Calculated properties

We ran HSE06@PBE on Al2 Ga1 In1 Sb4 (P4̄m2, tetragonal) (-1% uniaxial strain along [110]) and found that its computed lowest direct band-gap energy E_dir is 0.902 eV.